Calculated properties

We ran PET-OMat-S (machine-learned potential) on AuAgIn (F-43m) and found that its lowest optical phonon at the zone centre (negative if imaginary) is 95.79 cm⁻¹.
We ran PBEsol on C$_{2}$Ti (P6/mmm, hexagonal) and found that its lowest optical phonon at the zone centre (negative if imaginary) is -443.0 cm⁻¹.